At the r²SCAN level, a Li–In defect pair (Liᵢ–In_Hf) in monoclinic HfO₂ in P2₁/c (charge 0) (remark: such values missed their lab check) shows an initial-state O 1s core-level binding energy shift relative to the pristine crystal for an atom 3.0 Å from the defect center of 0.04 eV, an initial-state O 1s core-level binding energy shift relative to the pristine crystal for an atom 3.2 Å from the defect center of -0.10 eV, an initial-state O 1s core-level binding energy shift relative to the pristine crystal for an atom 3.6 Å from the defect center of 0.00 eV, an initial-state O 1s core-level binding energy shift relative to the pristine crystal for an atom 5.4 Å from the defect center of 0.15 eV and an initial-state O 1s core-level binding energy shift relative to the pristine crystal for an atom 5.7 Å from the defect center of 0.11 eV.